r2SCAN predicts that NiInGe (F4̄3m, No. 216) has an average volume per atom of 17.4 Å³/atom.
vdW-DF-cx gives a neutral Nb vacancy (VNb) in NbHfTe₄ (P3̄m1, No. 164) (24-atom cell, from the pure elements) (remark: doubtful: it includes the strain energy of another functional's geometry) a ΔEf of 2.22 eV.
AM05 gives a neutral Ba-on-K antisite defect (BaK) in Mo₂BaK₂O₈ (R3̄m, No. 166) (26-atom cell, from the pure elements) (remark: doubtful: it includes the strain energy of another functional's geometry) a ΔEf of -0.81 eV.
PBEsol predicts that the (100) CrHf₂Si₂ surface (P4/mbm, No. 127) (16.0 Å film) has a net spin moment of 0.19 μ_B/atom.
EAM (force field) gives NiTiZr₂ (P4mm, No. 99) (remark: doubtful: it relaxed to a cell whose proportions differ from the given one's by over 8%) an average volume per atom of 18.1 Å³/atom.
HSE06 predicts that the (101) Nb₅Te₄ surface (I4/m, No. 87) (6.8 Å film) has a density of states within about 0.2 eV of the Fermi energy of 0.369 states/eV per atom.
LDA gives a neutral Pb vacancy (VPb) in a sheet of PbIn₂F₄ (28-atom cell) a net spin magnetic moment per cell of 0.000 μ_B and a max. atomic spin moment ms of 0.000 μ_B.
LDA predicts that a (0001) film of Rh (about 13 Å thick) has a density of states within about 0.2 eV of the Fermi energy of 1.726 states/eV per atom.
PBEsol gives Ge substituting for As (next to 4 Al) in GaAl3N2As2 (P3m1) (1 in 8) a density of states within about 0.4 eV of the Fermi energy of 0.165 states/eV per atom.
PBEsol predicts that a neutral Ru vacancy (VRu) (next to 5 Pt and 7 Ru) in Pt₃Ru₅ (Cmm2, No. 35) (32-atom cell, Ru-rich) has a ΔEf of 1.33 eV.
r2SCAN predicts that a neutral C vacancy (VC) in PtTi₃C₂ (P6₃/mmc, No. 194) (48-atom cell) has a density of states within about 0.4 eV of the Fermi energy of 0.541 states/eV per atom.
HSE06 predicts that Sn₂RbKS₂O (C2/m, No. 12) has a me* of 0.26 m0.
PBEsol gives ordered Pb₄SnSe₂.₅Te₂.₅ (P1, No. 1) a calculated widest band gap in the vicinity of the Fermi level of 0.223 eV and a calculated electronic gap between occupied and empty levels of 0.223 eV.
r2SCAN gives Br at the S position (BrS) (3-fold site) in Cr₂Ag₂SiS₆ (C2/m, No. 12) (1 in 18) (remark: not the ground state) an energy of substitution of 0.41 eV.
PBEsol gives Si substituting for Ga in GaAl2C (P63/mmc) (5.56% Si) a density of states within about 0.4 eV of the Fermi energy of 0.254 states/eV per atom.
r2SCAN predicts that ordered Tl₂In₁.₅Ga₀.₅C₃ (Pm, No. 6) has a density of states within about 0.4 eV of the Fermi energy of 0.117 states/eV per atom.
HSE12s gives an atomically thin sheet of Pt₃VS₂Se₆ (Pm, No. 6) (2 layers) a max. atomic spin moment ms of 1.425 μ_B.
PBEsol predicts that the (010) CuGeNO surface (Pmc2₁, No. 26) (13.5 Å film) has a surface energy per unit area of 1.39 J/m^2.
r2SCAN predicts that a neutral Mg vacancy (VMg) (site 1 of 2) in Pb₄Mg₃Se₇ (C2/m, No. 12) (42-atom cell) has a calculated widest band gap in the vicinity of the Fermi level of 1.131 eV and a calculated electronic gap between occupied and empty levels of 0.000 eV.
HSEsol gives Al₃Cu₂PdZr₂Sc (Amm2, No. 38) a density of states within about 0.4 eV of the Fermi energy of 0.498 states/eV per atom.
r2SCAN predicts that HfTi3P5 (Cm) has a mean bond length at the Ti site for 6-fold coordination of 2.503 angstrom and a mean bond length at the Hf site for 6-fold coordination of 2.554 angstrom.
rVV10 predicts that the (0001) Ni₂Co surface (P3̄m1, No. 164) (12.0 Å film) has a net spin moment of 0.99 μ_B/atom.
r2SCAN gives a neutral Ta-on-Pt antisite defect (TaPt) in Pt₂FeTa (I4/mmm, No. 139) (36-atom cell, from the pure elements) a ΔEf of 2.03 eV.
LDA gives PdPt₅S₁₂ (C2/m, No. 12) a calculated band gap of 0.59 eV.
PBEsol predicts that CrCo5 (C2/m) (remark: doubtful) has a calculated band gap of 0.00 eV.
PBEsol gives Pt₂HfScSr (I4̄m2, No. 119) a C33 of 128.3 GPa, a C44 of 30.02 GPa, a VRH Poisson's ratio of 0.366, a longitudinal acoustic velocity (polycrystalline average) of 3.683 km s⁻¹, a polycrystalline transverse sound velocity of 1.695 km s⁻¹ and a θD from the mean sound velocity of 200.6 K.
In experiments on RuNb (P4/mmm), a = 3.11 Å (β' martensite, tetragonal, intermediate-temperature phase). r2SCAN predicts that beta′-RuNb has a lattice parameter along the a axis of 3.052 angstrom, a unit cell dimension c of 3.387 angstrom, a density of 10.21 g/cm³, an average nearest-neighbor distance of 2.743 angstrom and a mean bond length at the Nb site for 14-fold coordination of 2.924 angstrom.
HSE06 gives the (112̄0) ordered Mg₀.₂Cd₀.₈Te surface (R3m, No. 160) (9.2 Å film) an average nearest-neighbor distance of 2.777 angstrom, a film thickness (nucleus to nucleus) of 7.430 angstrom and a separation of the closest pair of atoms of 2.739 angstrom.
HSE03 predicts that the (11-20) surface of CrRh3 (P-6m2) (4.0 Å film) has a density of states within about 0.2 eV of the Fermi energy of 0.871 states/eV per atom.
r2SCAN gives Rh4CuNiAl6 (C2/m) an average volume per atom of 13.0 Å³/atom.
HSE06 predicts that the (110) delta-AlLiO₂ surface (5.5 Å film) has a calculated Eg^dir of 5.385 eV.
GFN1-xTB (tight binding) gives N at the Se position (NSe) (site 3 of 4) in 4Ha-NbSe₂ (1 in 24) (remark: doubtful: it relaxed to a cell whose proportions differ from the given one's by over 8%) a density of states within about 0.4 eV of the Fermi energy of 1.092 states/eV per atom.